Calculated properties

We ran optB86b-vdW on r²SCAN geometries on a vanadium-for-tungsten substitution in tungsten carbide (P-6m2, no. 187) (chemical-potential range limited by precipitation of the pure elements or by vacancies forming spontaneously, without other compounds as competing phases) (remark: not checked against measurements) and found that its solution energy of V under W-rich conditions, relative to bulk V is 0.09 eV and its solution energy of V under C-rich conditions, relative to bulk V is -0.40 eV.
When an interstitial nitrogen atom in AlCTa2 (P6_3/mmc, no. 194) (ground-state configuration, N adjacent to 3 Al and 2 Ta, for NH3 reacting to give dissolved N and free H2) is calculated with r²SCAN+rVV10 on rescaled r²SCAN geometries (remark: not checked against measurements), the E_sol (no ZPE) is -0.74 eV and the solution energy including r2SCAN zero-point energy is -1.15 eV.